| compound | symmetry | system | theory | remark | result |
|---|---|---|---|---|---|
| monoclinic ordered CuIn0.5Ga0.5O2 | C2/m | +2% uniaxial strain along [001] | DFT-r2SCAN | - | volume 12.4 Å³ per atom |
| rhombohedral ordered Hg0.5Mg0.5Se0.5Te0.5 | R3m | - | TPSS | - | volume 31.7 Å³ per atom |
| orthorhombic BaCuF4 | Cmc2_1 | -1.5% biaxial strain in the (001) plane | rSCAN | - | net magnetic moment 0.17 μB per atom |
| rhombohedral ordered ScIn0.5Ga0.5Se3 | R3 | +1% biaxial strain in the (0001) plane | DFT-PBE | doubtful: the gap is so narrow that the bands may be inverted | mean electron effective mass 0.43 electron masses |
| rocksalt scandium monoantimonide | Fm-3m | -2% uniaxial strain along [001] | DFT (LDA) | - | lowest optical phonon at the zone centre (negative if imaginary) 224.5 cm⁻¹ |
| orthorhombic TlRbAu2O4 | Amm2 | on the lattice of CsRbAu2O4 | DFT-PBEsol | - | mean distance to the nearest neighbour 2.208 Å; mean distance from the Tl site to its 6 nearest neighbours 3.002 Å |
| orthorhombic Bi2PbTiO6 | Pmm2 | - | DFT-PBEsol | - | volume 16.8 Å³ per atom |
| monoclinic ordered In0.125Ga0.75Al0.125N | Pm | +1% biaxial strain in the (010) plane, other dimensions held | DFT-PBEsol | - | mean distance to the nearest neighbour 1.953 Å; shortest distance from In to its first shell of neighbours 2.105 Å; longest distance from In to its first shell of neighbours 2.150 Å |
| molybdenum(IV) selenide (MoSe2) | - | sheet, +3% biaxial strain in its plane | GFN1-xTB (tight binding) | without LO-TO splitting | highest zone-center phonon frequency 290 cm⁻¹ |
| orthorhombic CoNi3Si8 | Cmmm | +2.25% shear strain between [100] and [001] | DFT-PBEsol | - | density of states within about 0.4 eV of the Fermi level 0.194 states/eV per atom; energy relative to the unstrained cell 1.066 meV/atom; shear stress 1.089 GPa |
| tetragonal Li2ZnSnS4 | I-42m | - | DFT-r2SCAN | - | volume 21.1 Å³ per atom |
| monoclinic ordered Ga0.4Al0.6 | C2/m | -2.4% biaxial strain in the (001) plane | DFT-PBE | - | density of states within about 0.2 eV of the Fermi level 0.411 states/eV per atom; mean in-plane stress, positive in tension -1.912 GPa |